{"compound": "V10MnCuSi4", "space_group": "I-42m", "system": "at 5 GPa", "method": "BEEF-vdW", "mean density of states in a window of roughly ±0.4 eV centred on EF [states/eV per atom]": 0.769}
{"compound": "FeCo3Pd", "space_group": "P-1", "system": "+1% uniaxial strain along [010]", "method": "EAM (force field)", "elastic strain energy [meV atom⁻¹]": 0.423, "axial stress under uniaxial loading (tensile positive) [GPa]": 1.180}